DFT results

| Formula | Symmetry | Method | Remark | Result |
|---|---|---|---|---|
| Mg-Hf-Ga compound MgHfGa2 | P4/mmm, no. 123 | GGA-PBEsol | - | elastic constant C13 64.58 GPa; elastic constant C33 185.5 GPa; elastic constant C44 63.33 GPa; Poisson's ratio (Hill average) 0.236; longitudinal speed of sound in a polycrystal 4.636 km/s; transverse speed of sound in a polycrystal 2.725 km/s |
| BaCa2Zn | P4/mmm | GGA-PBEsol | - | elastic constant C13 11.71 GPa; elastic constant C33 34.23 GPa; elastic constant C44 12.03 GPa; Drude plasma energy (mean over directions) 3.112 eV; Drude plasma energy (in the basal plane) 3.310 eV; Drude plasma energy (along c) 2.675 eV |
| lanthanum platinum sulfide La2PtS | R-3m, no. 166 | GGA-PBEsol | - | elastic constant C13 59.16 GPa; elastic constant C33 126.4 GPa; elastic constant C44 22.93 GPa; Poisson's ratio (Hill average) 0.340; longitudinal speed of sound in a polycrystal 3.711 km/s; transverse speed of sound in a polycrystal 1.826 km/s |
| cobalt tungsten nitride CoWN2 | P63mc, no. 186 | GGA-PBEsol | not the ground state | elastic constant C13 106.3 GPa; elastic constant C33 601.2 GPa; elastic constant C44 66.50 GPa; largest spin moment on one atom 1.913 μB; Poisson's ratio (Hill average) 0.291; longitudinal speed of sound in a polycrystal 6.178 km/s |